[r2SCAN] (010) ZrNbNiP surface (P2_1/m), 3.6 Å film: calculated band gap = 0.0 eV
[r2SCAN+rVV10] Ga7AlTe4Se4 (P3m1), Si(Ga) (site 5 of 7), 1 in 21: calculated widest gap near the Fermi level = 0.759 eV, calculated gap between filled and empty levels = 0.000 eV
[PBEsol] CoAl2 (P4/mmm), V(Al)^{×}, 24-atom cell: density of states within about 0.4 eV of the Fermi level = 0.453 states/eV per atom
[HSE06] In6Ga2P3As5 (P1), neutral As vacancy (site 2 of 5), 32-atom cell, from the pure elements (remark: doubtful: it includes the strain energy of another functional's geometry): formation energy = 2.9 eV
[HSE06] SrCd2Ge2 (I4/mmm), neutral C interstitial, 25-atom cell: density of states within about 0.4 eV of the Fermi level = 0.280 states/eV per atom
[optB88-vdW] CaAg2SnS4 (I-42m) (remark: doubtful: it includes the strain energy of another functional's geometry): formation energy = -0.8 eV per atom
[HSE06] (110) RhCoAl2 surface (Fm-3m), 8.2 Å film: density of states within about 0.2 eV of the Fermi level = 0.301 states/eV per atom
[vdW-DF3-opt2] IrRhSn (Pnma): density of states within about 0.4 eV of the Fermi level = 0.666 states/eV per atom
[PBEsol] Sc2Zr2Se5S (Pm): formation energy = -1.6 eV per atom
[r2SCAN+SOC] TaNbWSi6 (Fmm2), Ta(Si)^{×} (next to 1 Nb, 5 Si, 1 Ta and 3 W), 27-atom cell: density of states within about 0.4 eV of the Fermi level = 0.291 states/eV per atom
[HSE06] MgLi2SiSe2S2 (C2): formation energy = -1.2 eV per atom
[HSE06] CoNiCu3 (I4mm) (remark: doubtful: the cells may be in different spin or electronic states, so their differences needn't come from the stated change): density of states within about 0.2 eV of the Fermi level = 0.346 states/eV per atom, spin polarisation near the Fermi level = -37.40 %, largest spin moment on one atom = 2.176 μB
[r2SCAN+D3(BJ)-ATM] (010) AgZnInSe3 surface (Cm), 8.3 Å film: electron affinity = 4.2 eV
[PET-MAD-S 1.6 (machine-learned potential)] (110) Mg2Zr2Ti surface (I4/mmm), 6.4 Å film: surface energy = 1.4 J/m²
[r2SCAN+rVV10] breathing pyrochlore CuInCr4S8, As(S) (next to 3 Cr and 1 In), 1 in 16 (remark: doubtful: it includes the strain energy of another functional's geometry): substitution energy = 2.3 eV
[HSE06] NbNi4 (Imma), (001) surface, 18.3 Å film: calculated band gap = 0.0 eV